Simulation summary

When InKRb2I4 (space group P2/m) is calculated with HSE06 hybrid DFT, the average bond length from I to its 6 closest atoms is 3.638 Å.

We ran r2SCAN meta-GGA on K5AuIBr3 (space group Cm) and found that its average bond length from I to its 6 closest atoms is 3.469 Å and its average bond length from Br to its 6 closest atoms is 3.327 Å.

When In4Rb2IClBr4 (space group Cmmm) is calculated with r2SCAN meta-GGA, the average bond length from I to its 6 closest atoms is 3.439 Å.

We ran r2SCAN meta-GGA on GaNa4ICl4 (space group C2/m) and found that its average bond length from I to its 6 closest atoms is 3.106 Å and its average bond length from Cl to its 6 closest atoms is 2.911 Å.